Computed values

VHfS2Se2 (Cm), two-dimensional crystal, N = 2 layers; r2SCAN+D3(BJ); net magnetization: 0.2 μ_B/atom